ScIrZn$_4$ (space group F$\bar{4}$3m, no. 216) was studied in r²SCAN, where its average Bader volume per Sc atom equals 10.4 Å^3, its average Bader volume per Ir atom equals 23.5 Å^3 and its average Bader volume per Zn atom equals 12.8 Å^3.
Er2Cu(SO4)2(TeO3)2 (space group P-1) was studied in r2SCAN+U, where its average Bader volume per Er atom equals 12.5 Å^3, its average Bader volume per Cu atom equals 8.8 Å^3, its average Bader volume per Te atom equals 17.8 Å^3, its average Bader volume per S atom equals 3.5 Å^3 and its average Bader volume per O atom equals 14.2 Å^3.
Within r2SCAN+rVV10, Ac1 Ce1 Na2 Te4 (space group P2/m, #10) is found to have an average Bader volume per Na atom of 10.5 Å^3, an average Bader volume per Ce atom of 23.1 Å^3, an average Bader volume per Ac atom of 27.0 Å^3 and an average Bader volume per Te atom of 52.1 Å^3.
Rb$_3$LiNp$_2$Se$_6$ (space group C2/m, no. 12) was studied in r2SCAN+rVV10, where its average Bader volume per Rb atom equals 28.3 Å^3, its average Bader volume per Li atom equals 4.5 Å^3, its average Bader volume per Np atom equals 20.5 Å^3 and its average Bader volume per Se atom equals 38.7 Å^3.
Ca$_4$Y$_3$S$_8$ (space group C2/m, no. 12) was studied in r²SCAN, where its average Bader volume per Ca atom equals 12.9 Å^3, its average Bader volume per Y atom equals 15.1 Å^3 and its average Bader volume per S atom equals 31.6 Å^3.
Within r²SCAN, Ca2Pd3SnGe4 (space group P-4m2) is found to have an average Bader volume per Ca atom of 14.1 Å^3, an average Bader volume per Pd atom of 22.0 Å^3, an average Bader volume per Sn atom of 22.1 Å^3 and an average Bader volume per Ge atom of 20.2 Å^3.
Ni11As8 (space group P41212) was studied in r²SCAN, where its average Bader volume per Ni atom equals 11.1 Å^3 and its average Bader volume per As atom equals 16.5 Å^3.
TiMoSb$_4$ (space group Cm, no. 8) was studied in r²SCAN, where its average Bader volume per Ti atom equals 11.3 Å^3, its average Bader volume per Mo atom equals 17.1 Å^3 and its average Bader volume per Sb atom equals 25.9 Å^3.
Cs$_3$SbAt (space group C2/m, no. 12) was studied in r2SCAN+rVV10, where its average Bader volume per Cs atom equals 40.9 Å^3, its average Bader volume per Sb atom equals 56.6 Å^3 and its average Bader volume per At atom equals 68.4 Å^3.
Within r²SCAN, Y3BiO7 (space group Cmcm) is found to have an average Bader volume per Y atom of 12.6 Å^3, an average Bader volume per Bi atom of 12.6 Å^3 and an average Bader volume per O atom of 14.5 Å^3.
Ag15In4Al (space group P4/mmm) was studied in r²SCAN, where its average Bader volume per Ag atom equals 18.3 Å^3, its average Bader volume per In atom equals 18.3 Å^3 and its average Bader volume per Al atom equals 12.2 Å^3.
GaZrF$_5$ (space group P2$_1$/c, no. 14) was studied in r²SCAN, where its average Bader volume per Ga atom equals 22.6 Å^3, its average Bader volume per Zr atom equals 9.3 Å^3 and its average Bader volume per F atom equals 13.6 Å^3.
KPN2 (space group I-42d) was studied in r²SCAN, where its average Bader volume per K atom equals 16.2 Å^3, its average Bader volume per P atom equals 3.3 Å^3 and its average Bader volume per N atom equals 15.0 Å^3.
Within r²SCAN, Pt$_3$Ga$_2$Sn (space group P2$_1$/m, no. 11) is found to have an average Bader volume per Pt atom of 21.6 Å^3, an average Bader volume per Ga atom of 12.7 Å^3 and an average Bader volume per Sn atom of 18.5 Å^3.
Y$_2$MgHfO$_6$ (space group R3, no. 146) was studied in r²SCAN, where its average Bader volume per Y atom equals 12.8 Å^3, its average Bader volume per Mg atom equals 4.8 Å^3, its average Bader volume per Hf atom equals 10.0 Å^3 and its average Bader volume per O atom equals 14.4 Å^3.
Within r²SCAN, VFe$_5$Rh$_6$ (space group P2/m, no. 10) is found to have an average Bader volume per V atom of 9.6 Å^3, an average Bader volume per Fe atom of 10.4 Å^3 and an average Bader volume per Rh atom of 16.6 Å^3.